Calculated properties

## Co2 Cu2 H5 Ni6 (P-3m1), double counting: fixed, bands: r2scan, kelvin: 600
r2SCAN+DMFT at 600 K with a fixed double counting, paramagnetic results
DMFT gap in the paramagnetic phase: 0.0 eV
largest screened local moment along one axis from paramagnetic DMFT: 0.94 μB

## Co2 Pt1 (P-3m1), u: 6.4, double counting: fixed, kelvin: 600
PBEsol+DMFT at 600 K with U = 6.4 eV and a fixed double counting, paramagnetic results
DMFT gap in the paramagnetic phase: 0.0 eV
DMFT mass enhancement: 2.50
linear specific-heat coefficient γ (DMFT, per f.u.): 54.0 mJ/(mol K²)
largest screened local moment along one axis from paramagnetic DMFT: 1.10 μB
maximum DMFT instantaneous local moment √⟨m_z²⟩: 1.72 μB

## FePdAl2 (Fm-3m), double counting: fixed, bands: pbesol, kelvin: 600
PBEsol+DMFT at 600 K with a fixed double counting, paramagnetic results
DMFT gap in the paramagnetic phase: 0.0 eV
DMFT mass enhancement: 2.41
linear specific-heat coefficient γ (DMFT, per f.u.): 13.8 mJ/(mol K²)
largest screened local moment along one axis from paramagnetic DMFT: 0.82 μB
maximum DMFT instantaneous local moment √⟨m_z²⟩: 1.80 μB

## CoPd5Si3 (Amm2), double counting: fixed, bands: r2scan, kelvin: 600
r2SCAN+DMFT at 600 K with a fixed double counting, paramagnetic results
DMFT gap in the paramagnetic phase: 0.0 eV
largest screened local moment along one axis from paramagnetic DMFT: 0.64 μB
maximum DMFT instantaneous local moment √⟨m_z²⟩: 1.47 μB

## Al5 Cu4 O10 Pd1 (R-3m), u: 5.2, double counting: fixed, bands: pbesol, kelvin: 600
PBEsol+DMFT at 600 K with U = 5.2 eV and a fixed double counting, paramagnetic results
DMFT gap in the paramagnetic phase: 0.0 eV
DMFT mass enhancement: 1.05
linear specific-heat coefficient γ (DMFT, per f.u.): 6.7 mJ/(mol K²)
largest screened local moment along one axis from paramagnetic DMFT: 0.14 μB
maximum DMFT instantaneous local moment √⟨m_z²⟩: 0.87 μB

## Cu2 Fe3 S3 (I-4m2), double counting: fixed, bands: pbesol, kelvin: 600
PBEsol+DMFT at 600 K with a fixed double counting, paramagnetic results
DMFT gap in the paramagnetic phase: 0.0 eV
largest screened local moment along one axis from paramagnetic DMFT: 2.78 μB
maximum DMFT instantaneous local moment √⟨m_z²⟩: 2.90 μB

## H2 Mn8 Ti7 Zn1 (Cmmm), double counting: fixed, bands: r2scan, kelvin: 600
r2SCAN+DMFT at 600 K with a fixed double counting, paramagnetic results
DMFT gap in the paramagnetic phase: 0.0 eV
largest screened local moment along one axis from paramagnetic DMFT: 0.87 μB
maximum DMFT instantaneous local moment √⟨m_z²⟩: 2.14 μB

## Ge1 Mn2 (P6_3/mmc)
r2SCAN+DMFT at 600 K with a fixed double counting, paramagnetic results
DMFT gap in the paramagnetic phase: 0.0 eV
maximum DMFT instantaneous local moment √⟨m_z²⟩: 3.51 μB
largest screened local moment along one axis from paramagnetic DMFT: 3.30 μB

## Fe4 N4 Na1 (P1)
r2SCAN+DMFT at 600 K with a fixed double counting, paramagnetic results
DMFT gap in the paramagnetic phase: 0.0 eV
maximum DMFT instantaneous local moment √⟨m_z²⟩: 2.15 μB
largest screened local moment along one axis from paramagnetic DMFT: 0.99 μB

## Mn2 Ti1 Zr1 (Fm-3m), double counting: fixed, bands: pbesol, kelvin: 600
PBEsol+DMFT at 600 K with a fixed double counting, paramagnetic results
DMFT gap in the paramagnetic phase: 0.0 eV
DMFT mass enhancement: 2.00
linear specific-heat coefficient γ (DMFT, per f.u.): 33.1 mJ/(mol K²)
largest screened local moment along one axis from paramagnetic DMFT: 1.19 μB
maximum DMFT instantaneous local moment √⟨m_z²⟩: 2.34 μB

## In2 Ni9 Y1 (P4/mbm)
PBEsol+DMFT at 600 K with a fixed double counting, paramagnetic results
DMFT gap in the paramagnetic phase: 0.0 eV
DMFT mass enhancement: 1.68
linear specific-heat coefficient γ (DMFT, per f.u.): 53.1 mJ/(mol K²)
maximum DMFT instantaneous local moment √⟨m_z²⟩: 1.02 μB
largest screened local moment along one axis from paramagnetic DMFT: 0.20 μB

## C1 Co1 La1 (P4/mmm), double counting: fixed, bands: pbesol, kelvin: 600
PBEsol+DMFT at 600 K with a fixed double counting, paramagnetic results
DMFT gap in the paramagnetic phase: 0.0 eV
DMFT mass enhancement: 2.57
linear specific-heat coefficient γ (DMFT, per f.u.): 28.9 mJ/(mol K²)
largest screened local moment along one axis from paramagnetic DMFT: 0.74 μB
maximum DMFT instantaneous local moment √⟨m_z²⟩: 1.57 μB

## pyrite-type NiSe2 (Pa-3), double counting: fixed, bands: r2scan, kelvin: 600
r2SCAN+DMFT at 600 K with a fixed double counting, paramagnetic results
DMFT gap in the paramagnetic phase: 0.0 eV
largest screened local moment along one axis from paramagnetic DMFT: 0.41 μB
maximum DMFT instantaneous local moment √⟨m_z²⟩: 1.12 μB

## Co1 Li1 N1 (Pnma), double counting: fixed, bands: pbesol, kelvin: 600
PBEsol+DMFT at 600 K with a fixed double counting, paramagnetic results
DMFT gap in the paramagnetic phase: 0.0 eV
DMFT mass enhancement: 1.45
linear specific-heat coefficient γ (DMFT, per f.u.): 6.4 mJ/(mol K²)
largest screened local moment along one axis from paramagnetic DMFT: 0.29 μB
maximum DMFT instantaneous local moment √⟨m_z²⟩: 1.60 μB

## Co2 Li1 Mo1 N4 (I-42m), double counting: fixed, bands: r2scan, kelvin: 600
r2SCAN+DMFT at 600 K with a fixed double counting, paramagnetic results
DMFT gap in the paramagnetic phase: 0.0 eV
largest screened local moment along one axis from paramagnetic DMFT: 0.68 μB
maximum DMFT instantaneous local moment √⟨m_z²⟩: 1.73 μB

## Na1 Nb1 O6 Sr1 V1 (I4_122), double counting: following, bands: r2scan, kelvin: 600
r2SCAN+DMFT at 600 K, paramagnetic results
DMFT gap in the paramagnetic phase: 0.0 eV
largest screened local moment along one axis from paramagnetic DMFT: 0.58 μB
maximum DMFT instantaneous local moment √⟨m_z²⟩: 1.55 μB

## B1 Ni2 Pd3 (P4_332), double counting: fixed, bands: pbesol, kelvin: 600
PBEsol+DMFT at 600 K with a fixed double counting, paramagnetic results
DMFT gap in the paramagnetic phase: 0.0 eV
DMFT mass enhancement: 2.80
linear specific-heat coefficient γ (DMFT, per f.u.): 51.9 mJ/(mol K²)
largest screened local moment along one axis from paramagnetic DMFT: 0.60 μB
maximum DMFT instantaneous local moment √⟨m_z²⟩: 1.05 μB

## H1 Mn1 Pd4 (Cmmm), u: 5.1, double counting: fixed, bands: r2scan, kelvin: 600
r2SCAN+DMFT at 600 K with U = 5.1 eV and a fixed double counting, paramagnetic results
DMFT gap in the paramagnetic phase: 0.0 eV
largest screened local moment along one axis from paramagnetic DMFT: 4.23 μB
maximum DMFT instantaneous local moment √⟨m_z²⟩: 4.31 μB

## Al1 La3 Pd1 S7 (P6_3), u: 8.2, j: 0.93, double counting: following, bands: pbesol, kelvin: 600
PBEsol+DMFT at 600 K with U = 8.2 eV and J = 0.93 eV, paramagnetic results
DMFT gap in the paramagnetic phase: 0.0 eV
DMFT mass enhancement: 1.15
linear specific-heat coefficient γ (DMFT, per f.u.): 4.8 mJ/(mol K²)
largest screened local moment along one axis from paramagnetic DMFT: 0.12 μB
maximum DMFT instantaneous local moment √⟨m_z²⟩: 0.87 μB

## Ac1 Fe1 Ge2 Ni1 (I-4m2), double counting: fixed, bands: r2scan, kelvin: 600
r2SCAN+DMFT at 600 K with a fixed double counting, paramagnetic results
DMFT gap in the paramagnetic phase: 0.0 eV
largest screened local moment along one axis from paramagnetic DMFT: 1.51 μB
maximum DMFT instantaneous local moment √⟨m_z²⟩: 2.17 μB

## RuTcO4 (P21), double counting: fixed, bands: r2scan, kelvin: 600
r2SCAN+DMFT at 600 K with a fixed double counting, paramagnetic results
DMFT gap in the paramagnetic phase: 0.0 eV
largest screened local moment along one axis from paramagnetic DMFT: 0.50 μB
maximum DMFT instantaneous local moment √⟨m_z²⟩: 1.79 μB

## Ba1 O3 Tc1 (Pm-3m), j: 0.42, double counting: following, bands: r2scan, kelvin: 600
r2SCAN+DMFT at 600 K with J = 0.42 eV, paramagnetic results
DMFT gap in the paramagnetic phase: 0.0 eV
maximum DMFT instantaneous local moment √⟨m_z²⟩: 2.16 μB

## Co2 Nb1 (I4/mmm), double counting: fixed, bands: r2scan, kelvin: 300
r2SCAN+DMFT at 300 K with a fixed double counting, paramagnetic results
DMFT gap in the paramagnetic phase: 0.0 eV
largest screened local moment along one axis from paramagnetic DMFT: 0.51 μB
maximum DMFT instantaneous local moment √⟨m_z²⟩: 1.72 μB
experimental value: Co2 Nb1 (MgCu2 type, Fd-3m): band gap 0 eV (a metal, no gap)

## Ti3Mn3C (Fd-3m), double counting: fixed, bands: r2scan, kelvin: 600
r2SCAN+DMFT at 600 K with a fixed double counting, paramagnetic results
DMFT gap in the paramagnetic phase: 0.0 eV
local magnetic moment at long times in dynamical mean-field theory: 0.95 μB
instantaneous local moment from dynamical mean-field theory: 2.3 μB